Simulation summary

| Compound | System | Theory | Remark | Result |
|---|---|---|---|---|
| I-42d AgInS2(101) on I-42d AgAlSe2(101) | - | r2SCAN+rVV10 | - | work of separation 1.16 J m⁻²; shortest interfacial contact distance 2.25 Å; interface dipole potential step -0.20 eV |
| Cm ScAl3N4(010) [wurtzite (11-20)] on P63mc ZnO(11-20) | - | r2SCAN+rVV10 with HSE06 band edges | - | VBM of the film relative to the substrate 0.28 eV; CBM of the film relative to the substrate 2.80 eV |
| Pm-3n Nb3Au(111) on Fm-3m Pd(111) | - | r2SCAN+rVV10 | - | work of separation 4.66 J m⁻²; shortest interfacial contact distance 2.53 Å; Φ(film) − Φ(substrate) -1.37 eV |
| amorphous Hf₀.₇Ga₀.₃O₁.₈₅/In₂AsP | - | r2SCAN with hybrid band edges | a learned potential made the glass; this method failed its lab check | electron barrier height 2.627 eV; hole barrier height 2.598 eV |
| Ni₂SbTe₂ bilayer | - | r2SCAN+rVV10 | - | out-of-plane interlayer force constant per unit area 45.4 GPa/nm; shear stiffness per unit area 29.2 GPa/nm; interlayer gap between outermost atomic planes 2.974 Å |
| W(110) on LaAlO3(10−14) (rhombohedral perovskite structure) | - | r2SCAN+rVV10 | this method failed a lab check: a work of adhesion's change between two substrates | work of separation 1.91 J m⁻²; min(W_sep, 2γ_metal) 1.91 J m⁻²; contact angle (CA) 121 deg |
| MoSi2 on Si(111), with segregated Sb | - | r2SCAN with HSE06 band edges | this method failed its lab check | n-SBH 0.47 eV; p-SBH 0.65 eV |
| ScRh₃ (110)/BiFeO₃ (112̄0) stack | - | r2SCAN+rVV10 with HSE06 band edges | this method failed a lab check: a barrier's change between two metals on one substrate | n-SBH 1.35 eV; p-SBH 2.03 eV |
| tetragonal YSi₂ (103)/trigonal GeO₂ (101̄0) stack | - | r2SCAN+rVV10 with HSE06 band edges | this method failed a lab check: a barrier's change between two metals on one substrate | n-SBH 0.93 eV; p-SBH 4.50 eV |
| BaPd (010) on ZnSe₂ (100) | - | r2SCAN+rVV10 | this method failed a lab check: work of separation | work of separation 3.00 J m⁻² |
| MgCN₂ (011̄2)/NaLuS₂ (0001) interface | - | r2SCAN+rVV10 with HSE06 band edges | - | VBM of the film relative to the substrate -1.92 eV; CBM of the film relative to the substrate -0.14 eV |
| PdCoO₂ (011̄2)/InAs (110) stack | - | r2SCAN+rVV10 with HSE06 band edges | this method failed a lab check: a barrier's change between two metals on one substrate | n-SBH 0.04 eV; p-SBH 0.25 eV |
| RbI (100)/Ba₂ZrO₄ (001) interface | - | r2SCAN+rVV10 with HSE06 band edges | - | VBM of the film relative to the substrate -0.70 eV; CBM of the film relative to the substrate -0.70 eV |
| SnSe₂ (0001) on tetragonal BaTiO₃ (100) | - | r2SCAN+rVV10 | - | work of separation 0.44 J m⁻²; shortest interfacial contact distance 3.34 Å |
| C2/c Y2SiO5(20-1) on Im-3m Ta(110) | - | r2SCAN+rVV10 | an idealized interface; this method failed its lab check | frozen-ion inverse interfacial capacitance -0.8 m²/F; interface contribution to EOT (frozen ions) -0.3 Å |
| germanium replacing silicon at the interface between TiN(111) and Si(111) | 1.95×10¹⁴ cm⁻² | HSE06 | an idealized interface; the same calculation in r2SCAN failed its lab check | segregation energy relative to bulk silicon -0.03 eV; change in electron barrier height upon doping -0.01 eV |